Relaxed structures from a DFT study of Mg on Si's site at the Si core of the basal 30° Shockley partial in SiC (P63mc)

They can include metastable forms and reference structures, such as a clean host or a free molecule. Learned potentials proposed many of the starting structures, and made any amorphous part.

The defect in the perfect supercell (C448MgSi447, charge -1, net moment 1 μB), relaxed in r2SCAN:
896
Lattice="18.6574 -20.1532 -1.5388 18.6574 20.1532 1.5388 0 0 12.3107" pbc="T T T"
Si 17.777 -17.622 -0.02
C 17.759 -15.715 0.015
Si 15.991 -15.111 0.002
Si 21.326 -15.108 -0.001
C 15.988 -13.219 0
C 21.326 -13.218 0.004
Si 14.214 -12.594 -0.001
Si 19.545 -12.596 -0.001
Si 24.876 -12.596 0.001
C 14.213 -10.698 0
C 19.546 -10.698 0
C 24.877 -10.701 0
Si 10.662 -10.079 0
Si 15.992 -10.078 -0.001
Si 21.323 -10.077 0
Si 26.653 -10.078 0
C 10.662 -8.189 0
C 15.992 -8.187 0
C 21.323 -8.187 0
C 26.653 -8.189 0
Si 7.109 -7.56 0.001
Si 12.439 -7.558 0
Si 17.769 -7.558 0
Si 23.099 -7.558 0
Si 28.43 -7.558 0
C 7.111 -5.666 0.001
C 12.44 -5.663 0.001
C 17.769 -5.662 0
C 23.099 -5.663 0
C 28.429 -5.664 -0.001
Si 5.333 -5.042 0.002
Si 10.663 -5.04 0.001
Si 15.993 -5.04 0
Si 21.323 -5.039 0
Si 26.653 -5.039 0
Si 31.985 -5.037 -0.001
C 5.338 -3.154 0.002
C 10.665 -3.151 0.001
C 15.993 -3.151 0
C 21.322 -3.151 0
C 26.651 -3.151 -0.001
C 31.981 -3.151 -0.001
Si 3.556 -2.526 0.005
Si 8.887 -2.52 0.002
Si 14.216 -2.52 0.001
Si 19.546 -2.52 0
Si 24.875 -2.52 -0.001
Si 30.207 -2.519 -0.001
C 35.34 -0.699 -0.011
C 3.563 -0.63 0.007
C 8.891 -0.626 0.002
C 14.217 -0.625 0.001
C 19.545 -0.625 0
C 24.873 -0.625 -0.001
C 30.196 -0.625 -0.001
Si 5.334 -0.002 0.005
Si 10.664 -0.002 0.001
Si 15.993 -0.002 0
Si 21.322 -0.002 0
Si 26.651 -0.002 -0.001
Mg 37.293 -0.017 0.027
C 18.657 -18.265 1.535
Si 20.431 -17.637 1.534
C 15.1 -15.739 1.539
C 20.434 -15.736 1.537
Si 18.654 -15.11 1.539
C 13.325 -13.226 1.538
C 18.659 -13.219 1.541
C 23.989 -13.226 1.54
Si 16.881 -12.595 1.538
Si 22.211 -12.593 1.54
C 11.549 -10.701 1.539
C 16.88 -10.698 1.539
C 22.212 -10.698 1.54
Si 13.327 -10.078 1.539
Si 18.658 -10.078 1.538
Si 23.988 -10.077 1.539
C 7.997 -8.191 1.539
C 13.327 -8.188 1.539
C 18.657 -8.187 1.539
C 23.988 -8.188 1.539
C 29.318 -8.19 1.539
Si 9.774 -7.559 1.539
Si 15.104 -7.558 1.539
Si 20.434 -7.558 1.539
Si 25.765 -7.558 1.538
C 9.775 -5.664 1.54
C 15.104 -5.663 1.539
C 20.434 -5.662 1.539
C 25.764 -5.663 1.538
C 31.094 -5.665 1.538
Si 7.998 -5.04 1.54
Si 13.328 -5.04 1.539
Si 18.658 -5.04 1.539
Si 23.988 -5.039 1.538
Si 29.319 -5.039 1.538
C 8.001 -3.152 1.541
C 13.329 -3.151 1.54
C 18.658 -3.15 1.539
C 23.986 -3.151 1.538
C 29.315 -3.151 1.538
Si 6.222 -2.521 1.542
Si 11.552 -2.52 1.54
Si 16.881 -2.52 1.539
Si 22.21 -2.52 1.538
Si 27.541 -2.52 1.538
Si 32.871 -2.516 1.541
C 6.229 -0.626 1.543
C 11.554 -0.625 1.54
C 16.881 -0.625 1.539
C 22.209 -0.625 1.538
C 27.535 -0.625 1.538
Si 8.001 -0.002 1.541
Si 13.329 -0.002 1.54
Si 18.657 -0.002 1.539
Si 23.986 -0.002 1.538
Si 29.314 -0.002 1.539
Si 34.632 -0.015 1.522
C 2.669 1.889 1.54
C 8 1.888 1.54
C 13.329 1.887 1.539
C 18.657 1.887 1.539
C 23.986 1.887 1.538
C 29.315 1.887 1.538
C 34.648 1.887 1.536
Si 4.438 2.517 1.542
Si 9.774 2.518 1.54
Si 15.104 2.518 1.539
Si 20.434 2.518 1.539
Si 25.764 2.518 1.538
Si 31.096 2.516 1.537
C 4.447 4.415 1.541
C 9.775 4.413 1.54
C 15.104 4.412 1.539
C 20.434 4.412 1.539
C 25.764 4.413 1.538
C 31.094 4.414 1.538
Si 7.997 5.037 1.54
Si 13.327 5.036 1.539
Si 18.658 5.036 1.539
Si 23.988 5.036 1.538
Si 29.32 5.036 1.538
C 7.997 6.926 1.539
C 13.327 6.924 1.539
C 18.657 6.924 1.539
C 23.988 6.924 1.539
C 29.317 6.926 1.538
Si 11.55 7.556 1.539
Si 16.88 7.556 1.539
Si 22.211 7.556 1.539
Si 27.542 7.556 1.539
C 16.88 9.449 1.539
C 22.212 9.449 1.539
C 11.549 9.45 1.539
C 27.542 9.451 1.539
Si 13.326 10.075 1.539
Si 18.657 10.074 1.539
Si 23.989 10.073 1.539
C 13.325 11.961 1.538
C 18.657 11.959 1.539
C 23.99 11.959 1.539
Si 15.102 12.594 1.539
Si 20.433 12.594 1.54
C 15.101 14.484 1.538
C 20.434 14.485 1.54
Si 18.655 15.125 1.541
C 18.654 17.019 1.544
Si 16.845 17.643 1.535
C 32.838 -0.624 1.556
Si 2.672 -0.011 1.566
C 0.999 -0.701 1.705
Si 17.77 -17.636 3.069
C 17.768 -15.737 3.078
Si 15.991 -15.118 3.076
Si 21.32 -15.118 3.076
C 15.992 -13.226 3.077
C 21.324 -13.225 3.078
Si 14.216 -12.597 3.077
Si 19.546 -12.594 3.078
Si 24.876 -12.597 3.078
C 14.215 -10.7 3.077
C 19.547 -10.697 3.078
C 24.877 -10.701 3.078
Si 10.662 -10.079 3.078
Si 15.992 -10.078 3.077
Si 21.323 -10.076 3.078
Si 26.653 -10.078 3.078
C 10.662 -8.19 3.078
C 15.992 -8.188 3.078
C 21.323 -8.187 3.078
C 26.653 -8.189 3.077
Si 7.108 -7.559 3.078
Si 12.439 -7.558 3.078
Si 17.769 -7.558 3.077
Si 23.099 -7.558 3.077
Si 28.43 -7.558 3.077
C 7.111 -5.666 3.079
C 12.44 -5.663 3.078
C 17.769 -5.662 3.078
C 23.099 -5.663 3.077
C 28.428 -5.664 3.077
Si 5.333 -5.04 3.079
Si 10.663 -5.04 3.078
Si 15.993 -5.04 3.078
Si 21.323 -5.039 3.077
Si 26.653 -5.04 3.077
Si 31.983 -5.04 3.078
C 5.338 -3.154 3.081
C 10.665 -3.151 3.079
C 15.993 -3.151 3.078
C 21.322 -3.15 3.077
C 26.65 -3.151 3.077
C 31.978 -3.154 3.079
Si 3.56 -2.517 3.078
Si 8.887 -2.52 3.079
Si 14.216 -2.52 3.078
Si 19.546 -2.52 3.078
Si 24.875 -2.52 3.077
Si 30.204 -2.52 3.078
C 3.596 -0.624 3.098
C 8.891 -0.626 3.08
C 14.217 -0.625 3.078
C 19.545 -0.625 3.078
C 24.872 -0.625 3.077
C 30.191 -0.626 3.083
C 35.536 -0.63 3.073
Si 0.012 -0.011 3.078
Si 5.349 0 3.089
Si 10.665 -0.002 3.079
Si 15.993 -0.002 3.078
Si 21.322 -0.002 3.077
Si 26.65 -0.002 3.077
Si 31.969 -0.001 3.082
C 5.338 1.889 3.081
C 10.665 1.887 3.079
C 15.993 1.887 3.078
C 21.322 1.887 3.077
C 26.65 1.887 3.077
C 31.979 1.889 3.079
Si 7.11 2.519 3.08
Si 12.44 2.518 3.078
Si 17.769 2.518 3.078
Si 23.099 2.518 3.077
Si 28.429 2.518 3.077
Si 33.764 2.515 3.069
C 7.111 4.415 3.079
C 12.44 4.413 3.078
C 17.769 4.412 3.078
C 23.099 4.412 3.077
C 28.428 4.413 3.077
Si 5.331 5.036 3.079
Si 10.662 5.037 3.078
Si 15.993 5.036 3.078
Si 21.323 5.036 3.077
Si 26.653 5.036 3.077
Si 31.984 5.035 3.077
C 10.662 6.925 3.078
C 15.992 6.924 3.078
C 21.323 6.924 3.078
C 26.653 6.925 3.077
Si 8.884 7.556 3.078
Si 14.215 7.556 3.078
Si 19.546 7.556 3.078
Si 24.877 7.556 3.078
Si 30.207 7.556 3.077
C 14.215 9.449 3.078
C 19.546 9.449 3.078
C 24.877 9.45 3.078
C 8.884 9.451 3.078
Si 10.661 10.075 3.078
Si 15.992 10.075 3.078
Si 21.323 10.074 3.078
Si 26.654 10.074 3.078
C 15.991 11.961 3.078
C 21.324 11.961 3.078
Si 12.438 12.595 3.077
Si 17.769 12.595 3.077
Si 23.102 12.592 3.078
C 17.768 14.486 3.078
C 23.106 14.481 3.079
Si 15.989 15.11 3.081
Si 21.328 15.108 3.079
C 15.984 16.983 3.086
C 21.339 16.982 3.08
Si 19.566 17.638 3.104
C 18.653 -18.262 4.617
Si 20.432 -17.637 4.616
C 15.101 -15.739 4.615
C 20.434 -15.739 4.617
Si 18.655 -15.117 4.615
C 13.326 -13.226 4.616
C 18.658 -13.224 4.616
C 23.989 -13.227 4.617
Si 16.881 -12.597 4.616
Si 22.211 -12.597 4.616
C 11.55 -10.701 4.616
C 16.881 -10.7 4.616
C 22.212 -10.7 4.616
Si 13.327 -10.078 4.616
Si 18.658 -10.076 4.616
Si 23.988 -10.078 4.616
C 7.997 -8.19 4.617
C 13.327 -8.189 4.617
C 18.657 -8.187 4.616
C 23.988 -8.188 4.616
C 29.317 -8.191 4.616
Si 9.774 -7.559 4.617
Si 15.104 -7.558 4.616
Si 20.434 -7.557 4.616
Si 25.764 -7.558 4.616
C 9.775 -5.664 4.617
C 15.105 -5.663 4.617
C 20.434 -5.662 4.616
C 25.763 -5.664 4.616
C 31.092 -5.666 4.616
Si 7.998 -5.04 4.618
Si 13.328 -5.04 4.617
Si 18.657 -5.039 4.616
Si 23.987 -5.039 4.616
Si 29.317 -5.04 4.616
C 8.002 -3.152 4.619
C 13.329 -3.151 4.617
C 18.658 -3.15 4.616
C 23.986 -3.151 4.616
C 29.313 -3.152 4.616
Si 6.224 -2.52 4.619
Si 11.552 -2.52 4.617
Si 16.881 -2.52 4.617
Si 22.21 -2.52 4.616
Si 27.539 -2.52 4.616
Si 32.87 -2.52 4.615
C 0.889 -0.625 4.645
C 6.237 -0.626 4.626
C 11.554 -0.625 4.617
C 16.881 -0.625 4.617
C 22.209 -0.625 4.616
C 27.533 -0.625 4.617
C 32.866 -0.626 4.616
Si 2.669 -0.004 4.618
Si 8.005 -0.001 4.622
Si 13.329 -0.002 4.617
Si 18.657 -0.002 4.617
Si 23.985 -0.002 4.616
Si 29.311 -0.001 4.617
Si 34.649 -0.004 4.607
C 2.666 1.887 4.617
C 8.002 1.888 4.619
C 13.329 1.887 4.617
C 18.657 1.887 4.616
C 23.986 1.887 4.616
C 29.314 1.888 4.616
C 34.647 1.887 4.614
Si 4.441 2.517 4.617
Si 9.775 2.519 4.618
Si 15.105 2.518 4.617
Si 20.434 2.518 4.616
Si 25.763 2.518 4.615
Si 31.094 2.519 4.615
C 4.443 4.414 4.617
C 9.776 4.413 4.618
C 15.105 4.412 4.617
C 20.434 4.412 4.616
C 25.763 4.413 4.616
C 31.092 4.415 4.616
Si 7.997 5.037 4.617
Si 13.328 5.036 4.617
Si 18.658 5.036 4.616
Si 23.988 5.036 4.616
Si 29.318 5.037 4.616
C 7.997 6.926 4.617
C 13.327 6.924 4.617
C 18.657 6.924 4.617
C 23.987 6.925 4.616
C 29.317 6.926 4.616
Si 11.55 7.556 4.617
Si 16.881 7.556 4.617
Si 22.211 7.556 4.616
Si 27.542 7.556 4.616
C 11.549 9.45 4.617
C 16.88 9.449 4.617
C 22.211 9.449 4.617
C 27.542 9.451 4.617
Si 13.326 10.074 4.616
Si 18.657 10.074 4.616
Si 23.988 10.074 4.617
C 13.325 11.961 4.616
C 18.657 11.96 4.617
C 23.99 11.961 4.618
Si 15.102 12.592 4.617
Si 20.434 12.594 4.617
C 15.1 14.482 4.619
C 20.435 14.484 4.618
Si 18.654 15.109 4.62
C 18.652 16.983 4.625
Si 16.881 17.63 4.611
Si 17.766 -17.631 6.156
C 17.767 -15.735 6.152
Si 15.99 -15.117 6.155
Si 21.32 -15.117 6.157
C 15.991 -13.225 6.155
C 21.324 -13.225 6.155
Si 14.215 -12.597 6.155
Si 19.546 -12.593 6.154
Si 24.876 -12.597 6.155
C 14.215 -10.7 6.155
C 19.547 -10.697 6.154
C 24.877 -10.701 6.155
Si 10.662 -10.079 6.155
Si 15.993 -10.078 6.155
Si 21.323 -10.076 6.154
Si 26.653 -10.078 6.155
C 10.662 -8.189 6.155
C 15.992 -8.188 6.155
C 21.323 -8.187 6.155
C 26.652 -8.19 6.155
Si 7.108 -7.558 6.156
Si 12.439 -7.558 6.155
Si 17.769 -7.558 6.155
Si 23.099 -7.558 6.155
Si 28.429 -7.559 6.155
C 7.109 -5.664 6.156
C 12.44 -5.663 6.156
C 17.769 -5.662 6.155
C 23.099 -5.663 6.155
C 28.427 -5.665 6.155
Si 5.331 -5.039 6.156
Si 10.663 -5.04 6.156
Si 15.993 -5.04 6.155
Si 21.323 -5.039 6.155
Si 26.652 -5.04 6.155
Si 31.982 -5.04 6.154
C 5.334 -3.151 6.157
C 10.666 -3.152 6.157
C 15.993 -3.151 6.156
C 21.322 -3.15 6.155
C 26.649 -3.152 6.154
C 31.979 -3.153 6.154
Si 3.553 -2.519 6.156
Si 8.889 -2.52 6.157
Si 14.217 -2.52 6.156
Si 19.546 -2.52 6.155
Si 24.874 -2.52 6.155
Si 30.204 -2.52 6.154
C 3.561 -0.625 6.16
C 8.896 -0.626 6.158
C 14.217 -0.625 6.156
C 19.545 -0.625 6.155
C 24.87 -0.625 6.155
C 30.2 -0.625 6.154
C 35.531 -0.626 6.154
Si 5.336 -0.002 6.158
Si 10.667 -0.002 6.157
Si 15.993 -0.002 6.156
Si 21.322 -0.002 6.155
Si 26.647 -0.001 6.154
Si 31.981 -0.002 6.152
Si 37.306 0.004 6.156
C 5.334 1.887 6.157
C 10.666 1.887 6.157
C 15.993 1.887 6.156
C 21.322 1.887 6.155
C 26.649 1.888 6.154
C 31.98 1.888 6.153
Si 7.109 2.518 6.157
Si 12.44 2.518 6.156
Si 17.769 2.518 6.155
Si 23.099 2.518 6.155
Si 28.428 2.519 6.154
Si 33.761 2.517 6.152
C 7.109 4.413 6.156
C 12.44 4.413 6.156
C 17.769 4.412 6.155
C 23.099 4.412 6.155
C 28.427 4.414 6.154
Si 5.329 5.036 6.156
Si 10.663 5.037 6.156
Si 15.993 5.036 6.155
Si 21.323 5.036 6.155
Si 26.653 5.037 6.155
Si 31.983 5.036 6.154
C 10.662 6.925 6.156
C 15.992 6.924 6.155
C 21.323 6.924 6.155
C 26.652 6.925 6.155
Si 8.885 7.556 6.156
Si 14.215 7.556 6.155
Si 19.546 7.556 6.155
Si 24.876 7.556 6.155
Si 30.207 7.556 6.155
C 14.214 9.449 6.155
C 19.546 9.449 6.155
C 24.877 9.45 6.156
C 8.885 9.451 6.155
Si 10.661 10.075 6.155
Si 15.992 10.073 6.155
Si 21.323 10.074 6.156
Si 26.654 10.075 6.156
C 15.991 11.958 6.156
C 21.323 11.961 6.156
Si 12.437 12.594 6.155
Si 17.767 12.592 6.156
Si 23.1 12.595 6.156
C 17.766 14.481 6.158
C 23.101 14.488 6.156
Si 15.99 15.113 6.155
Si 21.321 15.115 6.155
C 15.988 16.999 6.155
C 21.324 17.002 6.156
Si 19.542 17.635 6.155
C 18.652 -18.257 7.694
Si 20.431 -17.635 7.699
C 15.098 -15.737 7.691
C 20.433 -15.735 7.697
Si 18.652 -15.107 7.692
C 13.325 -13.226 7.694
C 18.659 -13.217 7.69
C 23.989 -13.226 7.693
Si 16.88 -12.594 7.694
Si 22.211 -12.593 7.693
C 11.549 -10.701 7.694
C 16.88 -10.698 7.693
C 22.212 -10.698 7.693
Si 13.327 -10.077 7.694
Si 18.658 -10.077 7.694
Si 23.988 -10.077 7.694
C 7.997 -8.19 7.694
C 13.327 -8.188 7.694
C 18.657 -8.187 7.694
C 23.988 -8.188 7.694
C 29.317 -8.191 7.694
Si 9.774 -7.559 7.694
Si 15.104 -7.558 7.694
Si 20.434 -7.558 7.694
Si 25.765 -7.558 7.694
C 9.775 -5.664 7.695
C 15.105 -5.663 7.694
C 20.434 -5.662 7.694
C 25.764 -5.664 7.694
C 31.092 -5.666 7.693
Si 7.998 -5.04 7.695
Si 13.328 -5.04 7.694
Si 18.658 -5.04 7.694
Si 23.988 -5.04 7.694
Si 29.317 -5.04 7.693
C 8.001 -3.152 7.695
C 13.329 -3.151 7.695
C 18.658 -3.15 7.694
C 23.986 -3.151 7.694
C 29.313 -3.153 7.692
Si 6.222 -2.52 7.695
Si 11.552 -2.52 7.695
Si 16.881 -2.52 7.694
Si 22.21 -2.52 7.694
Si 27.539 -2.52 7.692
Si 32.868 -2.52 7.693
C 0.889 -0.628 7.683
C 6.232 -0.626 7.694
C 11.555 -0.625 7.696
C 16.881 -0.625 7.694
C 22.209 -0.625 7.694
C 27.532 -0.625 7.691
C 32.862 -0.626 7.69
Si 2.668 -0.001 7.697
Si 8.004 -0.001 7.695
Si 13.329 -0.002 7.695
Si 18.657 -0.002 7.694
Si 23.985 -0.002 7.694
Si 29.309 -0.001 7.69
Si 34.642 -0.002 7.694
C 2.666 1.888 7.697
C 8.001 1.888 7.695
C 13.329 1.887 7.695
C 18.657 1.887 7.694
C 23.986 1.887 7.694
C 29.313 1.888 7.691
C 34.645 1.889 7.693
Si 4.442 2.517 7.696
Si 9.775 2.518 7.695
Si 15.105 2.518 7.695
Si 20.434 2.518 7.694
Si 25.764 2.518 7.694
Si 31.094 2.519 7.692
C 4.443 4.414 7.695
C 9.775 4.413 7.694
C 15.105 4.412 7.694
C 20.434 4.412 7.694
C 25.763 4.413 7.694
C 31.092 4.415 7.692
Si 7.997 5.037 7.694
Si 13.327 5.036 7.695
Si 18.658 5.036 7.694
Si 23.988 5.036 7.694
Si 29.318 5.037 7.693
C 7.997 6.926 7.694
C 13.327 6.924 7.694
C 18.658 6.924 7.694
C 23.987 6.925 7.694
C 29.317 6.926 7.694
Si 11.55 7.556 7.694
Si 16.881 7.555 7.694
Si 22.211 7.556 7.694
Si 27.542 7.556 7.694
C 11.549 9.45 7.694
C 16.881 9.448 7.694
C 22.211 9.449 7.694
C 27.542 9.451 7.694
Si 13.326 10.074 7.694
Si 18.658 10.073 7.694
Si 23.988 10.075 7.694
C 13.325 11.961 7.694
C 18.658 11.959 7.694
C 23.989 11.963 7.695
Si 15.103 12.593 7.694
Si 20.434 12.594 7.694
C 15.1 14.486 7.693
C 20.434 14.488 7.695
Si 18.654 15.111 7.694
C 18.655 16.997 7.695
Si 16.877 17.633 7.693
Si 17.772 -17.614 9.249
C 17.756 -15.71 9.214
Si 15.99 -15.108 9.228
Si 21.326 -15.108 9.235
C 15.987 -13.217 9.232
C 21.326 -13.218 9.229
Si 14.214 -12.593 9.233
Si 19.545 -12.595 9.234
Si 24.876 -12.597 9.233
C 14.213 -10.698 9.233
C 19.546 -10.698 9.233
C 24.877 -10.701 9.233
Si 10.661 -10.078 9.233
Si 15.992 -10.078 9.233
Si 21.323 -10.077 9.232
Si 26.653 -10.078 9.233
C 10.662 -8.189 9.233
C 15.992 -8.187 9.233
C 21.323 -8.187 9.233
C 26.653 -8.189 9.233
Si 7.108 -7.559 9.233
Si 12.439 -7.558 9.233
Si 17.769 -7.558 9.233
Si 23.099 -7.558 9.233
Si 28.43 -7.558 9.233
C 7.11 -5.665 9.233
C 12.44 -5.663 9.233
C 17.769 -5.662 9.233
C 23.099 -5.663 9.233
C 28.428 -5.664 9.232
Si 5.332 -5.041 9.234
Si 10.663 -5.04 9.233
Si 15.993 -5.04 9.233
Si 21.323 -5.04 9.233
Si 26.653 -5.04 9.232
Si 31.982 -5.04 9.231
C 5.337 -3.154 9.234
C 10.665 -3.151 9.234
C 15.993 -3.151 9.233
C 21.322 -3.15 9.233
C 26.65 -3.151 9.232
C 31.976 -3.154 9.229
Si 3.558 -2.522 9.236
Si 8.887 -2.52 9.234
Si 14.217 -2.52 9.234
Si 19.546 -2.52 9.233
Si 24.875 -2.52 9.232
Si 30.203 -2.52 9.23
C 3.582 -0.627 9.224
C 8.89 -0.625 9.235
C 14.218 -0.625 9.234
C 19.545 -0.625 9.233
C 24.872 -0.625 9.232
C 30.188 -0.626 9.224
C 35.525 -0.63 9.232
Si 5.348 0.001 9.233
Si 10.665 -0.002 9.234
Si 15.993 -0.002 9.234
Si 21.322 -0.002 9.233
Si 26.65 -0.002 9.232
Si 31.965 -0.001 9.224
Si 37.295 0.011 9.218
C 5.337 1.889 9.235
C 10.665 1.887 9.234
C 15.993 1.887 9.233
C 21.322 1.887 9.233
C 26.65 1.887 9.232
C 31.977 1.89 9.228
Si 7.11 2.519 9.234
Si 12.44 2.518 9.234
Si 17.769 2.518 9.233
Si 23.099 2.518 9.233
Si 28.429 2.518 9.232
Si 33.761 2.516 9.237
C 7.111 4.414 9.233
C 12.44 4.412 9.233
C 17.769 4.412 9.233
C 23.099 4.412 9.233
C 28.428 4.413 9.232
Si 5.331 5.037 9.233
Si 10.662 5.036 9.234
Si 15.992 5.036 9.233
Si 21.323 5.036 9.233
Si 26.653 5.036 9.232
Si 31.983 5.036 9.232
C 10.662 6.925 9.233
C 15.992 6.924 9.233
C 21.323 6.924 9.233
C 26.653 6.925 9.233
Si 8.884 7.556 9.233
Si 14.215 7.556 9.233
Si 19.546 7.556 9.233
Si 24.877 7.556 9.233
Si 30.207 7.556 9.232
C 14.214 9.449 9.233
C 19.546 9.449 9.233
C 24.877 9.45 9.233
C 8.884 9.451 9.233
Si 10.661 10.075 9.233
Si 15.992 10.073 9.233
Si 21.323 10.074 9.233
Si 26.654 10.075 9.233
C 15.991 11.958 9.232
C 21.323 11.961 9.233
Si 12.437 12.594 9.232
Si 17.767 12.591 9.232
Si 23.1 12.595 9.233
C 17.765 14.481 9.231
C 23.101 14.488 9.234
Si 15.989 15.112 9.232
Si 21.321 15.113 9.235
C 15.987 16.998 9.23
C 21.323 17.002 9.236
Si 19.542 17.63 9.234
C 1.008 -0.708 10.57
C 32.831 -0.623 10.747
C 18.663 -18.09 10.762
Si 20.418 -17.614 10.775
C 15.103 -15.735 10.771
C 20.457 -15.71 10.772
Si 18.657 -15.129 10.771
C 13.325 -13.225 10.771
C 18.658 -13.225 10.771
C 23.989 -13.226 10.772
Si 16.882 -12.596 10.771
Si 22.21 -12.594 10.772
C 11.549 -10.701 10.772
C 16.88 -10.698 10.771
C 22.212 -10.698 10.772
Si 13.326 -10.077 10.772
Si 18.658 -10.077 10.772
Si 23.988 -10.077 10.772
C 7.997 -8.191 10.772
C 13.327 -8.187 10.772
C 18.657 -8.187 10.772
C 23.988 -8.188 10.772
C 29.318 -8.19 10.772
Si 9.774 -7.559 10.772
Si 15.104 -7.558 10.772
Si 20.434 -7.558 10.772
Si 25.765 -7.558 10.772
C 9.775 -5.664 10.772
C 15.104 -5.662 10.772
C 20.434 -5.662 10.772
C 25.764 -5.663 10.771
C 31.094 -5.665 10.771
Si 7.998 -5.04 10.773
Si 13.328 -5.04 10.772
Si 18.658 -5.04 10.772
Si 23.988 -5.039 10.771
Si 29.318 -5.039 10.771
C 8.001 -3.152 10.773
C 13.329 -3.151 10.772
C 18.658 -3.15 10.772
C 23.986 -3.151 10.771
C 29.315 -3.151 10.771
Si 6.222 -2.521 10.774
Si 11.552 -2.52 10.773
Si 16.881 -2.52 10.772
Si 22.211 -2.52 10.771
Si 27.54 -2.52 10.771
Si 32.869 -2.516 10.766
C 6.228 -0.626 10.775
C 11.554 -0.625 10.773
C 16.881 -0.625 10.772
C 22.209 -0.625 10.772
C 27.535 -0.625 10.771
Si 2.695 0.008 10.773
Si 8.001 -0.001 10.774
Si 13.329 -0.002 10.773
Si 18.658 -0.002 10.772
Si 23.986 -0.002 10.771
Si 29.314 -0.002 10.77
Si 34.621 -0.013 10.784
C 2.67 1.894 10.775
C 8 1.888 10.773
C 13.329 1.887 10.773
C 18.657 1.887 10.772
C 23.986 1.887 10.771
C 29.315 1.887 10.77
C 34.645 1.889 10.77
Si 4.442 2.521 10.774
Si 9.774 2.518 10.773
Si 15.104 2.518 10.772
Si 20.434 2.518 10.772
Si 25.764 2.518 10.771
Si 31.096 2.517 10.771
C 4.447 4.417 10.771
C 9.775 4.413 10.772
C 15.104 4.412 10.772
C 20.434 4.412 10.772
C 25.764 4.413 10.771
C 31.093 4.414 10.771
Si 7.997 5.037 10.773
Si 13.327 5.036 10.772
Si 18.658 5.036 10.772
Si 23.988 5.036 10.771
Si 29.319 5.036 10.771
C 7.997 6.926 10.772
C 13.327 6.924 10.772
C 18.657 6.924 10.772
C 23.988 6.924 10.772
C 29.317 6.926 10.771
Si 11.55 7.556 10.772
Si 16.881 7.556 10.772
Si 22.211 7.556 10.772
Si 27.542 7.556 10.771
C 11.549 9.45 10.772
C 16.88 9.449 10.772
C 22.211 9.449 10.772
C 27.542 9.451 10.772
Si 13.326 10.074 10.772
Si 18.657 10.074 10.772
Si 23.988 10.074 10.772
C 13.325 11.96 10.771
C 18.657 11.96 10.772
C 23.989 11.961 10.771
Si 15.102 12.592 10.77
Si 20.434 12.592 10.772
C 15.099 14.481 10.768
C 20.434 14.484 10.773
Si 18.652 15.103 10.77
C 18.649 16.982 10.764
Si 16.875 17.628 10.774
Si 31.979 -0.005 12.309
C 5.334 1.888 12.313
C 10.665 1.887 12.312
C 15.993 1.887 12.311
C 21.322 1.887 12.31
C 26.651 1.887 12.31
C 31.98 1.888 12.309
Si 7.108 2.518 12.313
Si 12.44 2.518 12.311
Si 17.769 2.518 12.311
Si 23.099 2.518 12.31
Si 28.43 2.517 12.31
Si 33.766 2.516 12.309
C 7.11 4.414 12.312
C 12.44 4.413 12.311
C 17.769 4.412 12.311
C 23.099 4.412 12.31
C 28.429 4.413 12.31
Si 5.331 5.037 12.312
Si 10.662 5.037 12.311
Si 15.992 5.036 12.311
Si 21.323 5.036 12.31
Si 26.654 5.036 12.31
Si 31.987 5.036 12.31
C 10.662 6.925 12.311
C 15.992 6.924 12.311
C 21.323 6.924 12.311
C 26.653 6.925 12.31
Si 8.884 7.556 12.311
Si 14.215 7.556 12.311
Si 19.546 7.556 12.311
Si 24.877 7.555 12.31
Si 30.207 7.556 12.31
C 14.215 9.449 12.311
C 19.546 9.449 12.311
C 24.877 9.45 12.31
C 8.884 9.451 12.311
Si 10.661 10.075 12.311
Si 15.992 10.074 12.311
Si 21.323 10.074 12.311
Si 26.654 10.074 12.311
C 15.991 11.96 12.31
C 21.324 11.961 12.311
Si 12.438 12.595 12.31
Si 17.769 12.594 12.312
Si 23.102 12.591 12.311
C 17.767 14.485 12.312
C 23.105 14.482 12.312
Si 15.988 15.109 12.306
Si 21.327 15.104 12.313
C 15.982 16.982 12.298
C 21.337 16.983 12.313
Si 19.556 17.606 12.296
